First-principles data

[DFT (r2SCAN)] InGa₂P₃ (space group #21): lowest Γ-point phonon frequency excluding acoustic modes (imaginary reported as negative) = 77.87 cm^-1
[DFT (PBEsol)] CuPt-ordered InGaAs₂ (space group #160), (0001) in-plane biaxial strain of -1.5%, no out-of-plane cell relaxation: lowest Γ-point phonon frequency excluding acoustic modes (imaginary reported as negative) = 44.64 cm^-1
[EAM (force field)] D022 titanium trialuminide (space group #139), under an applied pressure of 3 GPa (remark: doubtful: it relaxed to a cell whose proportions differ from the given one's by over 8%): lowest Γ-point phonon frequency excluding acoustic modes (imaginary reported as negative) = 233.8 cm^-1
[PET-OMAD-S (machine-learned potential)] hcp Mg (space group P63/mmc), +1% biaxial strain in the (0001) plane: lowest Γ-point phonon frequency excluding acoustic modes (imaginary reported as negative) = 128.2 cm^-1
[DFT (PBEsol)] CsZnAs₃O₆ (space group #146): lowest Γ-point phonon frequency excluding acoustic modes (imaginary reported as negative) = 56.43 cm^-1
[SevenNet-0 (machine-learned potential)] SnSi₃O₈ (space group #143): lowest Γ-point phonon frequency excluding acoustic modes (imaginary reported as negative) = -47.66 cm^-1
[DFT (PBEsol)] β1-trinickel silicide, (111) biaxial strain, ε = +2.4%: lowest Γ-point phonon frequency excluding acoustic modes (imaginary reported as negative) = 182.6 cm^-1
[optB88-vdW] CsRbSnCl₆ (space group #216): lowest Γ-point phonon frequency excluding acoustic modes (imaginary reported as negative) = 41.92 cm^-1